HSE06+D3 run on O6 Pt2 Sn1 [C2/m] finished: V/N = 12.3 Å³/atom
HSE06 run on Ni4 Pd1 Pt1 [F4̄3m], neutral H at an interstitial site, 24 atoms/cell (remark: doubtful: the run may have ended in a false, metastable or unconverged electronic or spin state) finished: density of states N(E) averaged over approximately EF ± 0.4 eV = 0.294 states/eV per atom, degree of spin polarisation around EF = -29.41 %, total spin moment per cell = 15.54 μ_B, largest local magnetic moment (spin contribution) = 1.037 μ_B
PBEsol run on O6 Pb1 Sn2 Sr1 [I4̄2m] finished: CBM effective mass = 0.43 m0
r²SCAN run on Nb8Mn [I4/mmm], neutral Nb vacancy (14-fold site), 27-atom cell (remark: doubtful) finished: density of states N(E) averaged over approximately EF ± 0.4 eV = 1.108 states/eV per atom
WC run on MgTi2Rh3 [P4/mmm], neutral Rh vacancy (next to 4 Mg, 6 Rh and 4 Ti), 24-atom cell finished: density of states N(E) averaged over approximately EF ± 0.4 eV = 0.808 states/eV per atom
PBEsol run on titanium monotelluride(110) [Pnma], 9.7 Å slab finished: surface energy γ = 1.26 J/m²
HSE06 run on Au2 In1 Sr1(101̄0) [P6₃/mmc], 12.4 Å slab finished: density of states N(E) averaged over approximately EF ± 0.2 eV = 0.394 states/eV per atom
HSE06 run on Rh1 Sn4(110) [I4₁/acd], 8.9 Å slab finished: density of states N(E) averaged over approximately EF ± 0.2 eV = 0.301 states/eV per atom